With HSE, we obtain for BeZn3Se2S2 (Cmm2, #35) a mean bond length at the S site for 4-fold coordination of 2.310 angstrom.
Calculations on the neutral selenium self-interstitial (Se_{i}) in ZrTiSi2Se2 (P4mm, #99) (48-atom simulation cell, with respect to the elemental phases) with GGA-PBEsol (remark: doubtful) yield an E_form of 4.83 eV.
With r²SCAN, we obtain for the (100) face of SrAu3Si2 (C2/m, #12) (film 7.3 angstroms in thickness) an electron work function of 3.37 eV.
Calculations on the (010) face of Zr8N2O (C2/m, #12) (film 7.6 angstroms in thickness) with HSE yield a calculated band gap E_g of 0.00 eV.